Calculated properties

compound & space group & theory & remark & result \\
\hline
ScIBr2 & C2/m & r2SCAN+rVV10 & - & position of the hole polaron level relative to the valence band edge 1.45 eV; self-trapping energy E_ST of a hole 0.38 eV \\
Zr15IrO32 & P1 & DFT-r2SCAN & the magnetic order is undecided & magnetic moment 0.02 μB/atom \\